compound  case  theory  remark  result
gaseous BH2(NiPr2)  name: (diisopropylamino)borane  ωB97X-D3(BJ)  -  B partial atomic charge (Hirshfeld) 0.09 e; Hirshfeld atomic charge of each terminal H bound to the B centre -0.07 e; summed Hirshfeld atomic charges of the diisopropylamido ligand 0.06 e
gaseous BMe2(OPh)⁺  doublet, cation of: dimethyl(phenoxy)borane  ωB97X-D3(BJ)  -  B partial atomic charge (Hirshfeld) 0.29 e; Hirshfeld partial charge on each Me ligand 0.03 e; Hirshfeld charge on the phenoxo ligand 0.67 e; Hirshfeld spin population ρ_spin(B) 0.01; Hirshfeld spin density on each methyl ligand 0.01; Hirshfeld spin population on the phenoxo ligand 0.97
gaseous BMe2(Me-amd)⁻  doublet, anion of: (N,N'-dimethylacetamidinato)dimethylborane  ωB97X-D3(BJ)  the ion is at best metastable  B partial atomic charge (Hirshfeld) 0.07 e; Hirshfeld partial charge on each Me ligand -0.21 e; Hirshfeld charge on the N,N'-dimethylacetamidinato ligand -0.65 e; Hirshfeld spin population ρ_spin(B) 0.03; Hirshfeld spin density on each methyl ligand 0.02; Hirshfeld spin population on the N,N'-dimethylacetamidinato ligand 0.94